Calculated properties

## lithium niobate-type ZnGeO3
MS-B86bl results
strong-absorption edge at α = 10 × 10⁴ cm⁻¹: 3.572 eV
R at 589 nm: 14.77 %
refractive index at 589 nm: 2.248
589 nm extinction coefficient: 0.015
refractive index at 193 nm: 2.278
193 nm extinction coefficient: 0.658

## γ-Si3N4 in Fd-3m
DD-RSH-CAM results
strong-absorption edge at α = 10 × 10⁴ cm⁻¹: 7.874 eV
R at 589 nm: 12.72 %
refractive index at 589 nm: 2.109
589 nm extinction coefficient: 0.000
refractive index at 193 nm: 2.414
193 nm extinction coefficient: 0.013
experimental value: Si3N4 (amorphous): refractive index = 2 (transparent range)

## InS in Pnnm, +2.25% [010]/[100] shear strain
HSE results
strong-absorption edge at α = 10 × 10⁴ cm⁻¹: 2.623 eV
R at 589 nm: 26.27 %
refractive index at 589 nm: 3.103
589 nm extinction coefficient: 0.000
refractive index at 193 nm: 1.861
193 nm extinction coefficient: 2.028

## MgTe in Fm-3m, +0.5% uniaxial strain along [001]
GGA-PBEsol results
strong-absorption edge at α = 10 × 10⁴ cm⁻¹: 2.447 eV
R at 589 nm: 33.46 %
refractive index at 589 nm: 3.744
589 nm extinction coefficient: 0.009
refractive index at 193 nm: 1.143
193 nm extinction coefficient: 2.705

## SrPbMgH6 in P3m1, +2.4% [0001]/[1-100] shear strain
GGA-PBEsol results
strong-absorption edge at α = 10 × 10⁴ cm⁻¹: 2.597 eV
R at 589 nm: 31.77 %
refractive index at 589 nm: 3.580
589 nm extinction coefficient: 0.103
refractive index at 193 nm: 1.466
193 nm extinction coefficient: 1.781

## Kr in Fm-3m
DFT-LDA results
strong-absorption edge at α = 10 × 10⁴ cm⁻¹: 7.420 eV
R at 589 nm: 3.023 %
refractive index at 589 nm: 1.421
589 nm extinction coefficient: 0.000
refractive index at 193 nm: 1.595
193 nm extinction coefficient: 0.000
experimental value: Kr (solid, Fm-3m): refractive index = 1.346 (at 546.1 nm, solid at the triple point)

## trirutile MgBi2O6, +1% (001) biaxial strain
HSE results
strong-absorption edge at α = 10 × 10⁴ cm⁻¹: 2.923 eV
R at 589 nm: 17.26 %
refractive index at 589 nm: 2.401
589 nm extinction coefficient: 0.202
refractive index at 193 nm: 1.866
193 nm extinction coefficient: 0.830

## Pb5ZnS3Te3 in P3m1, using the Pb5CdS3Te3 cell parameters
GGA-PBEsol results
strong-absorption edge at α = 10 × 10⁴ cm⁻¹: 1.212 eV
R at 589 nm: 59.44 %
refractive index at 589 nm: 5.863
589 nm extinction coefficient: 3.274
refractive index at 193 nm: 1.169
193 nm extinction coefficient: 1.849

## LiZrPtGa in F-43m
r²SCAN results
strong-absorption edge at α = 10 × 10⁴ cm⁻¹: 2.105 eV
R at 589 nm: 51.33 %
refractive index at 589 nm: 6.017
refractive index at 193 nm: 1.375
193 nm extinction coefficient: 2.945

## hexagonal SrNiO3 in P63/mmc, P = 3 GPa
revM06 results
strong-absorption edge at α = 10 × 10⁴ cm⁻¹: 5.461 eV
R at 589 nm: 14.31 %
refractive index at 589 nm: 2.217
589 nm extinction coefficient: 0.000
refractive index at 193 nm: 2.378
193 nm extinction coefficient: 1.572

## Fr3CsBrCl3 in Amm2
r2SCAN+rVV10 results
strong-absorption edge at α = 10 × 10⁴ cm⁻¹: 5.681 eV
R at 589 nm: 6.289 %
refractive index at 589 nm: 1.669
589 nm extinction coefficient: 0.000
refractive index at 193 nm: 2.027
193 nm extinction coefficient: 0.342

## La2FeCoO6 in R-3
r²SCAN results
strong-absorption edge at α = 10 × 10⁴ cm⁻¹: 1.667 eV
R at 589 nm: 30.32 %
refractive index at 589 nm: 3.381
589 nm extinction coefficient: 0.464
refractive index at 193 nm: 2.577
193 nm extinction coefficient: 1.061

## CdZn7S7Se in P3m1
r²SCAN results
strong-absorption edge at α = 10 × 10⁴ cm⁻¹: 3.594 eV
R at 589 nm: 19.04 %
refractive index at 589 nm: 2.548
589 nm extinction coefficient: 0.029
refractive index at 193 nm: 2.885
193 nm extinction coefficient: 2.083

## ordered Mg0.5Zn1.5SnO3 in P4mm
rev-vdW-DF2 results
strong-absorption edge at α = 10 × 10⁴ cm⁻¹: 2.438 eV
R at 589 nm: 21.37 %
refractive index at 589 nm: 2.687
589 nm extinction coefficient: 0.271
refractive index at 193 nm: 1.696
193 nm extinction coefficient: 1.323

## ordered Sn0.5Ge0.5Se2 in P-42c
HSE results
strong-absorption edge at α = 10 × 10⁴ cm⁻¹: 2.762 eV
R at 589 nm: 24.48 %
refractive index at 589 nm: 2.950
589 nm extinction coefficient: 0.152
refractive index at 193 nm: 2.008
193 nm extinction coefficient: 2.018

## AgHg2InS4 in Cm
TASK results
strong-absorption edge at α = 10 × 10⁴ cm⁻¹: 2.654 eV
R at 589 nm: 20.17 %
refractive index at 589 nm: 2.585
589 nm extinction coefficient: 0.315
refractive index at 193 nm: 2.191
193 nm extinction coefficient: 0.968

## MgGa2HfO6 in R3
r2SCAN0 results
strong-absorption edge at α = 10 × 10⁴ cm⁻¹: 7.143 eV
R at 589 nm: 8.759 %
refractive index at 589 nm: 1.841
589 nm extinction coefficient: 0.000
refractive index at 193 nm: 2.141
193 nm extinction coefficient: 0.000

## kesterite CdCu2GeSe4
HSE results
strong-absorption edge at α = 10 × 10⁴ cm⁻¹: 2.113 eV
R at 589 nm: 27.67 %
refractive index at 589 nm: 3.146
589 nm extinction coefficient: 0.457
refractive index at 193 nm: 2.576
193 nm extinction coefficient: 1.687

## zircon-type ScVO4
GGA-PBEsol results
strong-absorption edge at α = 10 × 10⁴ cm⁻¹: 3.503 eV
R at 589 nm: 19.47 %
refractive index at 589 nm: 2.580
589 nm extinction coefficient: 0.000
refractive index at 193 nm: 2.668
193 nm extinction coefficient: 1.752

## BaZrF6 in Fm-3m, -2.25% biaxial strain parallel to (110), zero out-of-plane strain
HSE results
strong-absorption edge at α = 10 × 10⁴ cm⁻¹: 9.830 eV
R at 589 nm: 2.207 %
refractive index at 589 nm: 1.349
589 nm extinction coefficient: 0.000
refractive index at 193 nm: 1.421
193 nm extinction coefficient: 0.000

## CaTiBr6 in R-3
r²SCAN results
strong-absorption edge at α = 10 × 10⁴ cm⁻¹: 1.882 eV
R at 589 nm: 30.68 %
refractive index at 589 nm: 2.898
589 nm extinction coefficient: 1.236
refractive index at 193 nm: 1.493
193 nm extinction coefficient: 0.621

## titanite-type CaGe2O5 in C2/c
Hartree-Fock results
strong-absorption edge at α = 10 × 10⁴ cm⁻¹: 14.58 eV
R at 589 nm: 4.181 %
refractive index at 589 nm: 1.514
589 nm extinction coefficient: 0.000
refractive index at 193 nm: 1.550
193 nm extinction coefficient: 0.000

## WO3 in P6322
SCAN results
strong-absorption edge at α = 10 × 10⁴ cm⁻¹: 2.283 eV
R at 589 nm: 32.02 %
refractive index at 589 nm: 3.599
589 nm extinction coefficient: 0.160
refractive index at 193 nm: 0.932
193 nm extinction coefficient: 1.288
experimental value: WO3 (P21/c): refractive index = 2.5 (single crystal, 298 K, mean of principal indices, modified Chaulnes method)

## AgInTe2 in Pna21
B1WC results
strong-absorption edge at α = 10 × 10⁴ cm⁻¹: 2.210 eV
R at 589 nm: 29.53 %
refractive index at 589 nm: 3.339
589 nm extinction coefficient: 0.356
refractive index at 193 nm: 1.693
193 nm extinction coefficient: 2.214
experimental value: AgInTe2 (chalcopyrite, I-42d): refractive index = 3.4